Computed values

With HSE03, we obtain for Ca₃AlO in #221 (-1% [110] uniaxial strain) (remark: doubtful: the k-mesh, or the interpolation on it, may be too coarse) an E_strain of 0.793 meV atom⁻¹ and a σ (uniaxial, tension positive) of -1.097 GPa.
Calculations on Mg₂Cd₄TeSSe₄ in #12 (biaxially strained by -2.25% in the (001) plane, cell otherwise fixed) with N12 yield an E_strain of 11.64 meV atom⁻¹ and an average in-plane stress (tensile positive) of -3.583 GPa.
Calculations on ordered Cd₀.₂₅Zn₀.₇₅O in #115 (-1% [001] uniaxial strain) with GGA-PBEsol yield an E_strain of 0.188 meV atom⁻¹ and a σ (uniaxial, tension positive) of -0.463 GPa.
With AM05, we obtain for CdLa₃O in #221 (+2% [110] uniaxial strain) an E_strain of 2.499 meV atom⁻¹ and a σ (uniaxial, tension positive) of 1.695 GPa.